PBEsol gives wurtzite AlN alloyed with Zn and Zr at 8.33% and 8.33% of the cation sites, respectively ((0001) film at -2% biaxial strain, one quasi-random Al40Zn4Zr4N48 cell, single domain) (remark: not checked against measurements) an elastic tensor component C11 of 361 GPa, an elastic tensor component C12 of 163 GPa, an elastic tensor component C13 of 120 GPa, an elastic tensor component C33 of 347 GPa and an elastic tensor component C44 of 85 GPa.
r2SCAN predicts that wurtzite-type AlN with indium on 25% of the cation sites, segregated to every second (0001) plane (stress-free, Al36In12N48 cell, single domain) (remark: not checked against measurements) has an elastic tensor component C11 of 336 GPa, an elastic tensor component C12 of 126 GPa, an elastic tensor component C13 of 103 GPa, an elastic tensor component C33 of 357 GPa and an elastic tensor component C44 of 92 GPa.
LDA predicts that wurtzite GaN alloyed with Zn and Hf at 8.33% and 8.33% of the cation sites, respectively ((0001) film at 0% biaxial strain, one quasi-random Ga40Zn4Hf4N48 cell, single domain) (remark: not checked against measurements) has an elastic tensor component C11 of 332 GPa, an elastic tensor component C12 of 141 GPa, an elastic tensor component C13 of 112 GPa, an elastic tensor component C33 of 340 GPa and an elastic tensor component C44 of 84 GPa.
PBEsol gives polar orthorhombic (Pca21) HfO2 with N on 3.12% of the anion sites and compensating vacancies on 1.56% of the O sites (stress-free, Hf32O61N2 cell, single domain, axis 1 the long one and 3 along the polarization as counted from fluorite) (remark: not checked against measurements) an elastic tensor component C11 of 393 GPa, an elastic tensor component C22 of 394 GPa, an elastic tensor component C33 of 398 GPa, an elastic tensor component C23 of 134 GPa, an elastic tensor component C13 of 122 GPa and an elastic tensor component C12 of 154 GPa.
LDA predicts that wurtzite-type Al0.75Sc0.25N containing Si at 12.5% of cation sites and charge-balancing cation vacancies at 4.17% of cation sites (stress-free, one quasi-random Al28Sc12Si6N48 cell, single domain) (remark: not checked against measurements) has an elastic tensor component C11 of 306 GPa, an elastic tensor component C12 of 147 GPa, an elastic tensor component C13 of 120 GPa, an elastic tensor component C33 of 234 GPa and an elastic tensor component C44 of 101 GPa.
r²SCAN+rVV10 gives vacancy-compensated La-doped Pca2₁ Hf0.5Zr0.5O2, La on 6.25% of cation sites and vacancies on 1.56% of O sites ((111) film at +3% biaxial strain, one quasi-random Hf15Zr15La2O63 cell, single domain, axis 1 the long one and 3 along the polarization as counted from fluorite) (remark: not checked against measurements) an elastic tensor component C11 of 169 GPa, an elastic tensor component C22 of 296 GPa, an elastic tensor component C33 of 331 GPa, an elastic tensor component C23 of 87 GPa, an elastic tensor component C13 of 42 GPa and an elastic tensor component C12 of 24 GPa.
PBEsol gives the polar Pca2₁ phase of HfO2 doped with N on 6.25% of anion sites and compensated by vacancies on 3.12% of O sites (stress-free, Hf32O58N4 cell, single domain, axis 1 the long one and 3 along the polarization as counted from fluorite) (remark: not checked against measurements) an elastic tensor component C11 of 365 GPa, an elastic tensor component C22 of 415 GPa, an elastic tensor component C33 of 412 GPa, an elastic tensor component C23 of 140 GPa, an elastic tensor component C13 of 115 GPa and an elastic tensor component C12 of 146 GPa.
HSE06 gives polar orthorhombic (Pca21) ZrO2 with La on 6.25% of the cation sites, Y on 6.25% of the cation sites and compensating vacancies on 3.12% of the O sites (stress-free, one quasi-random Zr28La2Y2O62 cell, single domain, axis 1 the long one and 3 along the polarization as counted from fluorite) (remark: not checked against measurements; the polar phase is strongly distorted) an elastic tensor component C11 of 313 GPa, an elastic tensor component C22 of 382 GPa, an elastic tensor component C33 of 381 GPa, an elastic tensor component C23 of 132 GPa, an elastic tensor component C13 of 100 GPa and an elastic tensor component C12 of 130 GPa.
r²SCAN+rVV10 gives wurtzite AlN alloyed with Mg and Hf at 16.7% and 16.7% of the cation sites, respectively ((0001) film at +1% biaxial strain, one quasi-random Al32Mg8Hf8N48 cell, single domain) (remark: not checked against measurements) an elastic tensor component C11 of 303 GPa, an elastic tensor component C12 of 133 GPa, an elastic tensor component C13 of 122 GPa, an elastic tensor component C33 of 205 GPa and an elastic tensor component C44 of 107 GPa.
r2SCAN gives vacancy-compensated Zn-doped Pca2₁ Hf0.5Zr0.5O2, Zn on 3.12% of cation sites and vacancies on 1.56% of O sites ((001) film at +2% biaxial strain, one quasi-random Zr16Hf15ZnO63 cell, single domain, axis 1 the long one and 3 along the polarization as counted from fluorite) (remark: not checked against measurements) an elastic tensor component C11 of 209 GPa, an elastic tensor component C22 of 354 GPa, an elastic tensor component C33 of 353 GPa, an elastic tensor component C23 of 107 GPa, an elastic tensor component C13 of 59 GPa and an elastic tensor component C12 of 58 GPa.
LDA gives ferroelectric Pca21-phase Hf0.5Zr0.5O2 with uncompensated V_O (1.56% of O sites) (stress-free, one quasi-random Hf16Zr16O63 cell, single domain, axis 1 the long one and 3 along the polarization as counted from fluorite) (remark: not checked against measurements) an elastic tensor component C11 of 412 GPa, an elastic tensor component C22 of 397 GPa, an elastic tensor component C33 of 367 GPa, an elastic tensor component C23 of 132 GPa, an elastic tensor component C13 of 131 GPa and an elastic tensor component C12 of 170 GPa.
LDA predicts that wurtzite-type GaN containing Zr at 6.25% of cation sites and charge-balancing cation vacancies at 2.08% of cation sites (stress-free, one quasi-random Ga44Zr3N48 cell, single domain) (remark: not checked against measurements) has an elastic tensor component C11 of 329 GPa, an elastic tensor component C12 of 136 GPa, an elastic tensor component C13 of 103 GPa, an elastic tensor component C33 of 350 GPa and an elastic tensor component C44 of 85 GPa.
r2SCAN gives polar orthorhombic (Pca21) ZrO2 with Ti on 6.25% of the cation sites ((111) film at -1% biaxial strain, one quasi-random Zr30Ti2O64 cell, single domain, axis 1 the long one and 3 along the polarization as counted from fluorite) (remark: not checked against measurements) an elastic tensor component C11 of 336 GPa, an elastic tensor component C22 of 378 GPa, an elastic tensor component C33 of 370 GPa, an elastic tensor component C23 of 118 GPa, an elastic tensor component C13 of 90 GPa and an elastic tensor component C12 of 125 GPa.
LDA gives wurtzite Ga0.75Sc0.25N with La on 16.7% of the cation sites (stress-free, one quasi-random Ga28Sc12La8N48 cell, single domain) (remark: not checked against measurements) an elastic tensor component C11 of 206 GPa, an elastic tensor component C12 of 126 GPa, an elastic tensor component C13 of 116 GPa, an elastic tensor component C33 of 205 GPa and an elastic tensor component C44 of 53 GPa.
r²SCAN+rVV10 gives polar orthorhombic (Pca21) Hf0.5Zr0.5O2 with W on 6.25% of the cation sites and compensating vacancies on 3.12% of the cation sites (stress-free, one quasi-random Zr15Hf14W2O64 cell, single domain, axis 1 the long one and 3 along the polarization as counted from fluorite) (remark: not checked against measurements) an elastic tensor component C11 of 325 GPa, an elastic tensor component C22 of 358 GPa, an elastic tensor component C33 of 343 GPa, an elastic tensor component C23 of 115 GPa, an elastic tensor component C13 of 89 GPa and an elastic tensor component C12 of 125 GPa.
LDA gives wurtzite GaN alloyed with Sr and Ge at 25% and 25% of the cation sites, respectively (stress-free, one quasi-random Ga24Sr12Ge12N48 cell, single domain) (remark: not checked against measurements; the gap is narrow, which makes responses unsure) an elastic tensor component C11 of 208 GPa, an elastic tensor component C12 of 108 GPa, an elastic tensor component C13 of 88 GPa, an elastic tensor component C33 of 228 GPa and an elastic tensor component C44 of 57 GPa.